{"compound": "gaseous Mg(NEtMe)(OH)", "system": "name: (ethylmethylamido)(hydroxo)magnesium", "method": "ωB97M-V without VV10//ωB97X-D3(BJ)", "remark": "not checked against measurements", "static isotropic electronic polarizability α_iso [Å^3]": 11.1}
{"compound": "gaseous TaH2Cl2", "system": "name: dichlorodihydridotantalum", "method": "ωB97M-V without VV10//ωB97X-D3(BJ)", "remark": "not checked against measurements", "static isotropic electronic polarizability α_iso [Å^3]": 10.8}
{"compound": "gaseous ZnCl2", "system": "name: zinc dichloride", "method": "ωB97M-V without VV10//ωB97X-D3(BJ)", "remark": "not checked against measurements", "static isotropic electronic polarizability α_iso [Å^3]": 7.60}
{"compound": "gaseous Mo(CO)3(NH3)", "system": "name: amminetricarbonylmolybdenum", "method": "ωB97M-V without VV10//ωB97X-D3(BJ)", "remark": "not checked against measurements", "static isotropic electronic polarizability α_iso [Å^3]": 14.9}